W3TeSe5 (R3m); r²SCAN+rVV10; shear modulus G: 37 GPa; E-modulus: 89 GPa
Ge7Si9 (P1); DFT-r2SCAN; mean atomic volume: 21.2 A^3/atom
Ag18TcOI4F16 (P2/m); DFT-HSE06; calculated electronic band gap: 1.34 eV
Zr2Cu2Zn15 (R-3m); DFT-r2SCAN; mass density: 7.82 g/cc; E_compound − E_competing phases: 21 meV atom⁻¹; energy of cohesion: 2.36 eV/atom; N(E_F): 0.26 per eV per atom
Zn2Be2Se3S (Pmn21); a search for surface states (r²SCAN) (remark: may differ on a face or cut of like energy); surface band gap (semilocal DFT): 3.13 eV
Cs2Sb2TeSe3 (P-1), tin-on-antimony substitution; the study of a defect (r²SCAN+rVV10, against HSE06's band edges, with one trapped carrier's self-interaction removed); formation energy of the dopant with the Fermi level at midgap: 0.50 eV
Pb2WMoO8 (I-4); r²SCAN+rVV10; magnetic moment per atom: 0.00 μB per atom
Li2MnZrO4 (I-4m2); r²SCAN+U; largest site-resolved magnetic moment: 4.15 μB; magnetisation μ_0M: 0.00 T; FM stabilisation energy against the most favourable competing order: -47 meV per magnetic atom